When an isolated Ir adatom at the A step of stepped Hf(0001) (square microfacet) is calculated with transition-state theory on RPBE with PBEsol's prefactor (remark: the same calculation in r2SCAN+rVV10 missed its lab check on barriers; the program warned about an electronic state; the slab's magnetism may be an artefact), the single-path hop rate of a step-attached adatom along the step foot at 25 °C is 0.023 s⁻¹, the single-path hop rate of a step-attached adatom along the step foot at 100 °C is 15 s⁻¹, the single-path hop rate of a step-attached adatom along the step foot at 250 °C is 25000 s⁻¹ and the single-path hop rate of a step-attached adatom along the step foot at 400 °C is 1.6e+06 s⁻¹.
We ran r²SCAN on a single interstitial Y atom in a-Ta50N32O18 (relaxed from the largest voids, mean over sites) (remark: a learned potential made the glass) and found that its q_Bader(Y) at the lowest-barrier saddle point is 2.01 e, its atomic volume of Y from Bader analysis, saddle point of the easiest hop is 13.4 Å³, its atomic magnetic moment of Y at the saddle of the minimum-barrier hop is 0 μ_B and its d_NN(Y) at the saddle point of the lowest-barrier hop is 2.15 angstrom.
When an O atom (bonded to 2 In and 1 Ga; to 2 In and 2 Ga without the defect; 3.68 Å from the defect) at interstitial H (charge -1; as a hydroxyl; nearest metals Ga at 2.5 Å, Ga at 2.6 Å, In at 2.8 Å, In at 3.0 Å and In at 3.1 Å) in amorphous In-Ga oxide (In:Ga = 1:2) is calculated with LAK on r2SCAN geometries (remark: such values missed their lab check; a learned potential made the glass; metals trap two of the electrons, and in HSE06 such forms are almost never as stable as charge +1; includes a lasting rearrangement of the glass), the C_Q(¹⁷O) is 4.55 MHz.
We ran r2SCAN on HSE06 geometries on an Al–H defect pair (Al_Hf–H_i) in o-HfO2 (Pca2_1, orthorhombic) (charge +1, spin 1/2, about C1 symmetry, nucleus: O with 3 Hf at 2.08 to 2.20 Å and 1 O at 2.29 Å, 2.29 Å from the atom with the most spin) (remark: a lower, rearranged state exists; the electron may be partly the host's own; in a test radical the isotropic part was over 25% off the all-electron value) and found that its ¹⁷O isotropic hyperfine coupling constant is -64.6 MHz and its anisotropic part b of the ¹⁷O hyperfine interaction (A∥ = a_iso + 2b) is -53.7 MHz.
We ran r²SCAN on an O atom (bonded to 2 In and 1 Zn; 3.65 Å from the defect) at interstitial H (charge +1; as a hydroxyl; nearest metals In at 2.5 Å, Ga at 2.5 Å, Zn at 2.9 Å, In at 2.9 Å and In at 3.1 Å) in amorphous In-Ga-Zn oxide (In:Ga:Zn = 5:1:3) (remark: such values missed their lab check; a learned potential made the glass; includes a lasting rearrangement of the glass) and found that its C_Q(¹⁷O) is 5.72 MHz and its EFG tensor asymmetry is 0.59.
We ran r2SCAN ΔSCF on r2SCAN+rVV10 geometries on a surface Ti atom (bonded to H and 5 N; 0.1 Å above the adsorbate-free surface's top heavy atom) beside reacted HI (split into I (on Ti) and H (on Ti)) on bare TiN(100) (coverage 0.86 per nm²) (remark: its lab check passed, but had no case like this; other products may be lower) and found that its Ti 2p3/2 relative binding energy (substrate line set to zero) is 0.28 eV, its initial-state contribution to the Ti 2p3/2 core-level shift relative to the substrate peak is 0.20 eV and its relaxation contribution to the Ti 2p3/2 chemical shift with respect to the substrate peak is 0.08 eV.
When a Tc atom occupying a Ti lattice site (TcTi) in antiferrodistortive SrTiO3 (charge 0, spin 3/2, about C1 symmetry, nucleus: Ti with 6 O at 1.88 to 2.05 Å, 3.9 Å from the atom with the most spin, mean of 3 alike) is calculated with HSE (remark: hardly checked against measurements for such a metal; some of the distortion may be the host's own), the isotropic part of the ⁴⁷Ti hyperfine tensor is 0.86 MHz and the dipolar hyperfine constant T for ⁴⁷Ti (A∥ = a_iso + 2T) is -0.06 MHz.
We ran LC-ωPBE-D3(BJ)/SMD//B3LYP-D4 on the aqueous cleavage of the Si-O bond of Si(OH)3-OAs(OH)2 (a cluster model of arsenic-doped oxide) by HO2⁻ (keeping its O-O bond) (3 further explicit waters, etchant at 1 mol/L, associative path) (remark: this method missed its lab check) and found that its relative Gibbs energy of the pre-reactive complex (25 °C, separated reactants as zero) is -11.8 kJ mol⁻¹, its activation free energy from the separated reactants to the first transition state (Si–O bond formation) at 25 °C is 28.9 kJ mol⁻¹, its ΔG of the adduct intermediate with respect to the separate reactants at 25 °C is 12.0 kJ mol⁻¹, its ΔG of TS2 vs. separated reactants (Si–O cleavage, 25 °C) is 31.8 kJ mol⁻¹ and its G(product complex) − G(separated reactants) at 25 °C is -6.4 kJ mol⁻¹.
When O-vacancy defect near the interface of an amorphous HfO2 film on amorphous Al2O3 (4.1 Å into the amorphous Al2O3 from interface 1, at a site bonded to 3 Al) is calculated with HSE (remark: one site in one model; a metastable level; a nearby site is lower; a lower state of another sort isn't counted; not converged with the cell's size; a lower structure may be missing; this method missed its lab check), the E(+2/+1) − E_V, with E_V of amorphous HfO2 is 4.16 eV, the energy from the +2/+1 transition level up to the amorphous HfO2 CBM is 1.39 eV, the E(+2/+1) − E_V, with E_V of amorphous Al2O3 is 4.16 eV and the energy from the +2/+1 transition level up to the amorphous Al2O3 CBM is 1.28 eV.
When a N–Ti defect pair (NC–TiSi) in 4H-SiC (P6_3mc, hexagonal) (4H polytype, charge +1, on the C site with 4 Si at 1.88 to 1.90 Å and the Si site with 4 C at 1.88 to 1.89 Å, atom: Ti with 3 C at 1.98 to 2.01 Å and 1 N at 2.03 Å, part of the defect) is calculated with r²SCAN, the ground-state partial charge on titanium from Bader analysis is 1.80 e.
We ran transition-state theory with Eckart tunneling on ωB97M-V//ωB97X-D3(BJ) on the gas-phase oxidative addition IrCl(CO)2 + HCl → IrHCl2(CO)2 (remark: this method missed its lab check on rates; overstated, as the saddle lies below the reactants; may be far slower at low pressure) and found that its common logarithm of the limiting high-pressure reaction probability per collision at 100 °C is -0.7, its common logarithm of the limiting high-pressure reaction probability per collision at 200 °C is -1.3, its common logarithm of the limiting high-pressure reaction probability per collision at 300 °C is -1.7 and its common logarithm of the limiting high-pressure reaction probability per collision at 400 °C is -2.0.
We ran GGA-PBEsol on Al0.67Sc0.33N (wurtzite), Mg content 4.17% and Hf content 4.17% of cation sites (stress-free, one quasi-random Al28Sc16Hf2Mg2N48 cell, uniform polarization reversal through the layered hexagonal structure) (remark: not checked against measurements; probably an upper bound) and found that its ferroelectric switching barrier is 28.9 meV per formula unit.
We ran G0W0@ωB97X-D3(BJ)//ωB97X-D3(BJ) on gaseous SeBr3 (name: selenium tribromide) (remark: not checked against measurements) and found that its E_B of occupied level 1 (numbered from the HOMO, degenerate levels grouped) is 9.0 eV, its E_B of occupied level 2 (numbered from the HOMO, degenerate levels grouped) is 10.1 eV, its E_B of occupied level 3 (numbered from the HOMO, degenerate levels grouped) is 10.4 eV, its E_B of occupied level 4 (numbered from the HOMO, degenerate levels grouped) is 10.7 eV, its E_B of occupied level 5 (numbered from the HOMO, degenerate levels grouped) is 11.0 eV and its E_B of occupied level 6 (numbered from the HOMO, degenerate levels grouped) is 11.4 eV.
We ran HSE on a Sn–Ni defect pair (Sn_Si–Ni_i) in diamond cubic Si (Fd-3m, cubic) (charge +1, spin 1/2, about Cs symmetry, nucleus: Si with 4 Si at 2.34 to 2.37 Å, 4.46 Å from the atom with the most spin, mean of 2 alike) (remark: sensitive to the k-mesh; the isotropic part lacks core polarization) and found that its ²⁹Si HFC A_xx (principal value of smallest magnitude) is -5.00 MHz, its ²⁹Si principal hyperfine coupling constant (intermediate in magnitude) is -5.39 MHz and its largest-magnitude principal value of the ²⁹Si hyperfine tensor is -13.2 MHz.
We ran r2SCAN-D4/SMD//B3LYP-D4 on the aqueous cleavage of the Ti-N bond of Ti(OOH)(OH)2-NHTi(OH)3 (a cluster model of titanium nitride in peroxide) by HF2⁻ (3 further explicit waters, etchant at 1 mol/L, an alternative to the lowest path found, a path on which the metal first binds the new group) (remark: this method missed its lab check; the metal has fewer neighbors than in many solids, so may react far more easily than its film; the metal may hold too few waters; ωB97M-V's barriers on metals are below measured ones; forms with a further bridge, which can be much lower, were left out) and found that its effective activation Gibbs energy at 25 °C (maximum rise above the lowest preceding minimum, reactants included) is 35.6 kJ mol⁻¹.
We ran LAK + Landauer transport on substitutional Cu on the Al site at the Σ5(210)[001] symmetric tilt grain boundary of CsCl-type RuAl (0.84 solute atoms per nm²) (remark: the same calculation in r2SCAN missed its lab check on pure metals' clean boundaries; may not be converged) and found that its additional specific resistance due to the solute is -0.060 fΩ m², its area-specific resistance is 1.89 fΩ m², its electron reflection coefficient R (mean) is 71.5 % and its Landauer–Büttiker conductance per unit area is 0.3785 ×10¹⁵ S/m².
When the recoil ejection of AlH from the surface of clean Al(111) surface after addition of 1.2 H/nm² (kick along the outward normal to the group AlH as a whole, which has 9 Al-Al and 2 H-Al bonds to the surface and whose Al lies 0.86 Å below the highest atom, 0.83 nm² cell at 0 K, one trajectory after a recoil of 4.734 eV, the departing fragment being the kicked atoms with any ligands that hung on them, less any that have broken away) is calculated with r2SCAN molecular dynamics, the retarding force on the leaving fragment at 9.24 fs is 1.13 eV/Å, the retarding force on the leaving fragment at 19.11 fs is 1.04 eV/Å, the retarding force on the leaving fragment at 29.6 fs is 1.19 eV/Å, the retarding force on the leaving fragment at 40.8 fs is 0.50 eV/Å, the retarding force on the leaving fragment at 52.83 fs is 1.17 eV/Å and the retarding force on the leaving fragment at 65.39 fs is 1.44 eV/Å.
We ran finite-field PBEsol on those unreacted O-H bonds that were held in place (4 per cell) around the step O-HfCl3* + NH3 → O-HfCl2(NH2)* + HCl (earlier: HfCl4 binds at O-H and loses Cl as HCl) on alpha-cristobalite SiO2 (101) surface carrying 4.9 × 10¹⁴ single silanols/cm² (1.6 nm² cell) (remark: not checked against measurements; another conformer than in r2SCAN+rVV10; each bond is taken as a local mode) and found that its integrated molar absorption coefficient summed over their IR stretching bands (before the step, field normal to the surface) is 161 km/mol.
When Sn-doped tetragonal HfO2 (P42/nmc) with 6.25% of the cation sites substituted (clamped to the polar phase's (001) plane at 0% biaxial strain, in its own lowest orientation, one quasi-random Hf30Sn2O64 cell) is calculated with r2SCAN+rVV10 (remark: the tetragonal cell is distorted, and is tetragonal only on average), the crystal volume per cation-sublattice site is 33.34 Å³ and the average in-plane normal stress, (σ_1 + σ_2)/2, tension positive is -1.2 GPa.
When CoCp2 adsorbed on bare Ni(111) (coverage 1.20 per nm², intact) is calculated with r2SCAN+rVV10 (remark: partly dissociated, with a bond stretched by over 18%), the net QTAIM charge of the adsorbate is -0.36 e, the adsorbate-induced work function change is -1.23 eV and the absolute Hirshfeld spin moment of the adsorbate is 1.99 μ_B.
We ran r2SCAN on r2SCAN+rVV10 geometries on one Kr atom in hydrogenated amorphous SiCN with 21 atomic percent hydrogen (simulated as Si46N32C26H28) (at one cell's bottleneck, in a ring of 10 Si, 7 C and 3 N atoms, centred 1.73 Å from the nearest atom of the undisturbed glass, closest contact Kr to H 2.34 Å) (remark: not checked against measurements; the glass is a bond-switching model) and found that its permeation energy barrier ΔE_perm (top of the easiest pathway through the glass, with the free gas as zero) is 1.44 eV.
When O-vacancy defect near the interface of an amorphous SiO2 film on amorphous InGaZnO4 (1.5 Å into the amorphous SiO2 from interface 2) is calculated with TASK (remark: one site in one model; a metastable level in HSE06; includes a wider rearrangement of the stack; the carrier is trapped on other atoms nearby; the same calculation in HSE06 missed its lab check), the E(+1/0) − E_V, with E_V of amorphous InGaZnO4 is 1.93 eV.
When ZrHI3 adsorbed on the ZrAl3(110) surface, D0₂₃ structure, Al-terminated is calculated with r2SCAN+rVV10//rev-vdW-DF2 (remark: the same calculation in rev-vdW-DF2 missed its lab check), the formation energy w.r.t. Zr(s) + HI(g) + H2(g) is -7.02 eV.
We ran r²SCAN on an ordered alloy with W substituting for 1 of 16 Ru atoms in Ru (P6_3/mmc, hexagonal) (neutral Ru15W cell of symmetry P-6m2, in tension along [0001], other stresses relaxed) and found that its true tensile stress at 11.9% strain is 45.4 GPa, its true tensile stress at 12.5% strain is 44.2 GPa, its true tensile stress at 12.8% strain is 43.7 GPa, its true tensile stress at 13.1% strain is 43.2 GPa, its true tensile stress at 13.4% strain is 42.7 GPa and its true tensile stress at 13.8% strain is 42.3 GPa.
We ran r2SCAN+rVV10 on the reaction Se-Se + CH3OH → Se-OCH3 + H-Se of one molecule with one Se-Se bond in GeSe2 in the amorphous state (at one 2.35 Å bond picked as typical, with the attacked Se bonded to 1 Se and 1 Ge, and the leaving Se to 1 Se and 1 Ge at an angle of 97° to the bond, in the product) (remark: a learned potential made the glass) and found that its Bader charge on the attacked Se atom is 0.22 e, its net Bader charge on the departing Se is -0.20 e, its Bader charge on the O atom of the molecule is -1.02 e and its net Bader charge on the transferring H is -0.02 e.
We ran HSE06 on r2SCAN geometries on a Ga atom (bonded to 4 O; 2.39 Å from the defect) at an O vacancy holding two H (charge +2; as one H on metal and a hydroxyl; the missing O was bonded to 3 Ga; nearest metals Ga at 1.7 Å, Ga at 2.1 Å, Ga at 2.9 Å, Ga at 3.3 Å and Ga at 3.4 Å) in Ga2O3 in the amorphous state (remark: such values missed their lab check; a learned potential made the glass) and found that its ⁷¹Ga QCC (C_Q) is 33.0 MHz.
When a surface Zr atom (bonded to 6 O and H; 1.8 Å below the adsorbate-free surface's top heavy atom) beside intact adsorbed SiH2(NHtBu)2 on hydroxyl-covered monoclinic ZrO2(-111) with a bridging OH density of 4.5 × 10¹⁴ cm⁻² (coverage 0.75 per nm²) is calculated with HSE06 ΔSCF on r2SCAN+rVV10 geometries (remark: its lab check passed, but had no case like this; a bond of the surface opens; less sure for a transition metal in a compound), the Zr 3d5/2 relative binding energy (substrate line set to zero) is 0.05 eV.
When vacancy-mediated migration of Na in trigonal V2N (P-31m, trigonal) (on V's site, paired with a vacancy of V) is calculated with PBEsol on r2SCAN geometries (remark: not checked against measurements), the binding energy of the solute–vacancy pair (positive values mean binding) is 0.90 eV.
We ran rev-vdW-DF2 on an ordered monolayer of the carboxylic acid C7HF5O2 (R-COOH → RCOO* + ½ H2, R = pentafluorophenyl) on bare (111)-oriented gold surface (3.43 molecules per nm², 2 per cell) (remark: not checked against measurements; without the herringbone reconstruction) and found that its energy of reaction per attached molecule starting from the unfunctionalised substrate and the gas (negative if downhill) is -0.14 eV, its ΔE_rxn per unit area (vs uncoated surface + gas, negative if exothermic) is -0.5 eV/nm² and its WF of the uncoated surface is 5.49 eV.
When a Zn atom (neighbours O at 1.91, 2.00 and 2.12 Å; H at 1.58 Å; nearest metal Zn at 2.92 Å; 1.58 Å from the defect) at an O vacancy with one H 2.2 Å away (charge -1; as H on metal; the missing O was bonded to 1 Ga and 3 Zn; the metals nearest to the vacant site are Zn at 1.5 Å, Zn at 1.9 Å, Zn at 2.1 Å, Ga at 2.3 Å and Ga at 3.4 Å) in amorphous Ga-Zn mixed oxide with a molar Ga-to-Zn ratio of 1:1 is calculated with r²SCAN (remark: such values missed their lab check; a learned potential made the glass; the structure isn't a minimum in HSE06; metals trap two of the electrons), the ⁶⁷Zn C_Q is 27.2 MHz and the EFG tensor asymmetry is 0.76.
We ran DD-PBE0 on HSE06 geometries on Ga on Mg's site next to Ga on Mg's site in MgO (Fm-3m) (charge +1, spin 1/2, about C2v symmetry, nucleus: Ga with 6 O at 2.03 to 2.04 Å, part of the defect, 3.07 Å from the atom with the most spin) (remark: this charge is never the stable one; the isotropic part lacks core polarization) and found that its isotropic hf interaction constant a of ⁶⁹Ga is 84.7 MHz and its ⁶⁹Ga anisotropic hyperfine parameter b (A∥ = a + 2b) is -0.18 MHz.
We ran rev-vdW-DF2 on the band of the antisymmetric deformation of CH3 bonded to C (4 modes per cell) at the reacting site after the step AlMe2(OiPr) → AlMe(OiPr)* + Me* on bare Mo(110) (1.1 nm² cell) (remark: such values missed their lab check in r2SCAN+rVV10; the product may have lower forms) and found that its mean harmonic wavenumber weighted by IR intensity is 1428 1/cm.